Calculated properties

NdCoAl4 [Pmma] / r2SCAN / stiffness coefficient c<sub>11</sub> 170 GPa / stiffness coefficient c<sub>12</sub> 67.6 GPa / stiffness coefficient c<sub>13</sub> 46.1 GPa / stiffness coefficient c<sub>22</sub> 199 GPa / stiffness coefficient c<sub>23</sub> 55.0 GPa / stiffness coefficient c<sub>33</sub> 177 GPa
tetragonal NaEuCu<sub>2</sub>F<sub>8</sub> [I422, no. 97] / r2SCAN shifted to the HSE06 gap / refractive index at 589 nm (E ⊥ c) 1.54 / refractive index along the c axis at 589 nm 1.59